First-principles data

compound; system; method; remark; change in E_ads with respect to the pristine surface (positive = less strongly bound) [eV]
CH3CH2I adsorbed on Mo(110) precovered with 2.3 acac per nm²; 1.75 nm² cell, acac: acetylacetonate; r2SCAN+rVV10//rev-vdW-DF2; "the same calculation in rev-vdW-DF2 missed its lab check on clean surfaces; the layer has a lower arrangement that the search missed; the clean surface's cell may differ in width"; 0.44
AlH3(N(CH3)3) adsorbed on Ir(111) precovered with 2.5 Me-amd per nm²; 1.61 nm² cell, Me-amd: N,N'-dimethylacetamidinate; r2SCAN+rVV10//rev-vdW-DF2; "the same calculation in rev-vdW-DF2 missed its lab check on clean surfaces; it may split as it lands; the clean surface's cell may differ in width"; 1.09
Si2H6 adsorbed on Si-terminated CoSi2(111) precovered with 3.4 (EtCp) per nm²; 1.49 nm² cell; optB88-vdW//rev-vdW-DF2; "the same calculation in rev-vdW-DF2 missed its lab check on clean surfaces; the layer has a lower arrangement that the search missed; the clean surface's cell may differ in width"; -0.09
C₂H₅ adsorbed on the Ru(0001) surface with 1.9 preadsorbed EtCp ligands per nm²; in-plane cell area 1.59 nm²; r2SCAN+rVV10//rev-vdW-DF2; "the same calculation in rev-vdW-DF2 missed its lab check on clean surfaces; the clean surface's cell may differ in width"; 0.40
SiI₂/Si-covered δ-Ni₂Si(100) (b < a < c, Ni-terminated, 13.4 Si/nm²); in-plane cell area 1.05 nm²; RPBE//rev-vdW-DF2; "the same calculation in rev-vdW-DF2 missed its lab check on clean surfaces; the surface itself rearranges; a bond is so stretched that an adsorbate may be little more than its pieces; the clean surface was searched harder than the layer"; 0.98